Calculated properties

Within r2SCAN+U, PbCu2PtO4 in I4mm is found to have an atomic volume of 18 Å^3/atom.
strontium germanide (SrGe4) in R-3m was studied in HSE06 with spin-orbit coupling, where its Eg (HSE06+SOC) equals 0.00 eV and its signed inversion gap at the HSE06 level (positive if normal, negative if inverted) equals -0.53 eV.